DFT results

transition-state theory on r2SCAN+rVV10 run on Si27C18O45H54 supercell representing low-k OSG (SiCOH) with 2 terminal methyls per 3 Si, reaction Si-O + HF → Si-F + H-O of one molecule with one Si-O bond, local geometry of one 1.64 Å bond selected for low product-state energy: target Si linked to 3 O and 1 C, outgoing O to 2 Si with a bridging angle of 134° (remark: not checked against measurements; the glass is a bond-switching model; no tunnelling or back reaction) finished: log10 of the pre-exponential factor in s⁻¹ at 900 °C, including the zero-point contribution = 12.2
r2SCAN ΔSCF on r2SCAN+rVV10 geometries run on bare α-Al2O3 (0001) substrate, surface Al atom (bonded to 3 O, and to F of the adsorbate; 0.3 Å above the adsorbate-free surface's top heavy atom) beside intact adsorbed MoF6, adsorbate coverage of 0.73 per nm² (remark: its lab check passed, but had no case like this; partly dissociated, with a bond stretched by over 18%; its calibration, in a metal, may not carry over; at best metastable, as a reacted form is lower; a bond of the surface opens) finished: Al 2p3/2 XPS peak position on a binding-energy scale zeroed at the adsorbate-free surface's vacuum level and calibrated with one measured line = 78.66 eV
scalar-relativistic r2SCAN run on free pair of neutral sulfur and cadmium atoms, lowest state found, E_int/Vnn, with Vnn the nuclear repulsion energy (remark: not checked against measurements) finished: Coulomb screening factor for atoms 0.25 Å apart = 0.185, Coulomb screening factor for atoms 0.3 Å apart = 0.148, Coulomb screening factor for atoms 0.35 Å apart = 0.120, Coulomb screening factor for atoms 0.4 Å apart = 0.0957, Coulomb screening factor for atoms 0.45 Å apart = 0.0774, Coulomb screening factor for atoms 0.5 Å apart = 0.0635
HSE06 on r2SCAN geometries run on In-Ga-Zn oxide (amorphous, 5:1:3 metal atomic ratio), O atom (neighbours Zn at 1.95 Å (which has 4 O), Zn at 1.96 Å (4 O), Zn at 2.04 Å (5 O), In at 2.32 Å (5 O); 3.3 Å from the defect) at an O vacancy (charge +1; the missing O was bonded to 2 In, 1 Ga and 1 Zn; nearest metals In at 2.1 Å, Zn at 2.3 Å, In at 2.6 Å, In at 3.2 Å and Ga at 3.2 Å) (remark: a learned potential made the glass; it may ionize in a larger cell; this form is never the stable one in HSE06) finished: atomic s spin population ρs in the PAW sphere = 0.009 electrons, p-orbital spin population in the atom's PAW sphere = 0.068 electrons